Simulation summary

ZnMn<sub>3</sub>O<sub>7</sub> (R-3), evaluated at temperature T = 300 K / r²SCAN+U / cubic force at classical thermal amplitudes (% of harmonic): 13 / percentage share of four-phonon interactions in the scattering of heat-conducting phonons: 4 / percent of lattice heat conduction due to interband phonon tunneling: 2